Calculated properties

Crystal, Space group, Functional, Remark, Formation energy per atom [eV/atom], experiment
trigonal In3Ga3P2As4, No. 156, vdW-DF2, -, -0.2, -
tetragonal KBa2PtO6, No. 123, r²SCAN, -, -1.2, -
Cd4SnS3Te2, R3m, PET-MAD-S 1.6 (machine-learned potential), doubtful: it includes the strain energy of another functional's geometry, -0.5, -
PuAl3, Pm-3m, r²SCAN, -, -0.4, PuAl3 (phase not stated): formation enthalpy -0.4685 eV/atom
Rb2SeI6, Fm-3m, HSE06, -, -0.8, -
tetragonal Ru3Ni, No. 123, PBEsol, -, 0.2, -
tetragonal CrPt12Zn3, No. 123, HSE06, doubtful: it includes the strain energy of another functional's geometry, -0.4, -
hexagonal Hf3AgCu2Zn3, No. 189, PBEsol, -, -0.2, -
AgCoS2, P63/mmc, PBEsol, -, -0.4, -
cubic Ir3Ge, No. 225, PBEsol, -, 0.4, -
monoclinic TiRu2Al5, No. 8, r²SCAN, -, -0.4, -
tetragonal Mn4Fe4Co, No. 139, r²SCAN, doubtful: it includes the strain energy of another functional's geometry, 0.2, -
monoclinic Rh2Ir4In7Sn, No. 6, PET-OMat-S (machine-learned potential), -, -0.1, -
tetragonal LiCu2SbS4, No. 121, PBEsol, -, -0.5, -
monoclinic Ca2W2N5, No. 12, PET-OMAD-S (machine-learned potential), -, -0.9, -
H2TeNF5, P21, mBEEF, doubtful: it includes the strain energy of another functional's geometry, -1.5, -